Computed values

Crystal  Symmetry  System  experimental value  Functional  Remark  Result
Cr₆HfP₄  P6̄m2  -  -  MACE-MPA-0 (machine-learned potential)  -  elastic stiffness c44 111.8 GPa; Hill-averaged Poisson ratio 0.307; longitudinal sound speed in the polycrystalline material 6.074 km/s; transverse acoustic velocity vT in polycrystalline form 3.206 km/s; Debye temperature from elastic constants 460.9 K
B2 IrAl  Pm-3m  -  -  vdW-DF-cx  -  DOS within ~0.2 eV of EF 0.334 states/eV per atom; mean magnitude of the group velocity on the Fermi surface 4.012 10⁵ m/s
Pb₂IrU  Immm  -  -  PBEsol  -  DOS within ~0.4 eV of EF 1.604 states/eV per atom; spin polarisation near the Fermi level 46.29 %; largest on-site spin moment 2.726 μB
Cu2Pd2In3Sn  Pmm2  -  -  LDA  doubtful: it includes the strain energy of another functional's geometry  formation energy from the elements -0.17 eV atom⁻¹
Ni₆Pd₅Pt  Pmm2  -  -  PBEsol  -  calculated band gap 0.00 eV
Sn₃Pb₃Se₄Te₂  C2/m  under +4.5% shear between [010] and [001]  -  LAK  -  calculated band gap 0.00 eV
LaC₂  C2/m  -  LaC2 (tetragonal, I4/mmm): density 5.29 g/cm³ (298 K)  PBEsol  -  theoretical density 5.952 g/cm^3; mean nearest-neighbor separation 1.730 Å; unit-cell edge length a 5.461 Å; b-axis length 5.406 Å; cell parameter along the c axis 6.343 Å; cell angle beta (conventional cell) 103.8 °
PbSnW₆  Pm3̄  -  -  PBEsol  -  formation energy from the elements 0.53 eV atom⁻¹
HfZrSn2S8  C2/m  -2.4% biaxial strain in the (001) plane  -  PBEsol  -  calculated band gap 0.18 eV
HfIrSi5  P4/mmm  -  -  PET-MAD-S 1.6 (machine-learned potential)  without LO-TO splitting  highest optical phonon frequency at Γ 346 cm⁻¹
HgCd₂ZnLa₄Si₄  C2  at 1.5 GPa  -  PBEsol  -  calculated band gap 0.00 eV
Sn₂Mn₃Se₂  R3̄m  using the Mn₃Sn₂S₂ cell parameters  -  PBEsol  -  mean nearest-neighbor separation 2.405 Å; average Se-site bond length (3 nearest neighbors) 2.288 Å
SnAgAu₂  R3m  -  -  BEEF-vdW  -  volume per atom 23.0 Å³ per atom
GaAl₃Au₂Rh₄Mn₂Ti₄  Fmm2  -1.5% strain applied along the [010] axis  -  PET-OMAD-S (machine-learned potential)  -  strain energy 2.036 meV atom⁻¹; σ_uniaxial (tensile > 0) -3.005 GPa
Nb₃V₃Ge₂Si  P6̄2m  at 5 GPa  -  OFR2  -  DOS within ~0.2 eV of EF 0.529 states/eV per atom; spin polarisation near the Fermi level -30.19 %; largest on-site spin moment 1.139 μB
BiGaMg₂O₆  R3  -  -  vdW-DF2  -  calculated minimum direct energy gap 0.953 eV
Rh₄Zr₄SbAs₃  P4̄3m  -2.25% strain applied along the [001] axis  -  GLLB-SC  -  directionally averaged hole effective mass (harmonic mean) 0.340 mₑ
WY₆S₁₂  R3̄  ε_biax = -0.8% in the (0001) plane  -  r2SCAN0  -  calculated band gap 2.08 eV
Ti3Ru3IrPt2Sn3  Imm2  +0.75% uniaxial strain along [100]  -  MACE-MPA-0 (machine-learned potential)  -  strain energy 0.402 meV atom⁻¹; σ_uniaxial (tensile > 0) 1.074 GPa
TaLu₂YO₇  Cmcm  -  -  PBEsol  -  directionally averaged hole effective mass (harmonic mean) 1.612 mₑ
Ag3NO4  P-43m  -  -  PBEsol  without LO-TO splitting  highest optical phonon frequency at Γ 831 cm⁻¹
NbTe  P63/mmc  +1% biaxial strain in the (11-20) plane  -  PBEsol  -  DOS within ~0.2 eV of EF 0.514 states/eV per atom; mean magnitude of the group velocity on the Fermi surface 3.774 10⁵ m/s; strain energy 2.508 meV atom⁻¹; average in-plane stress (tensile positive) 1.766 GPa
NbMoHf  P4/nmm  -  -  SCAN+rVV10  -  DOS within ~0.2 eV of EF 1.158 states/eV per atom
Lu2ScAlO6  C2/m  +3% uniaxial strain along [010]  -  HSE06+BSE  -  n at 589 nm including e–h interaction 2.129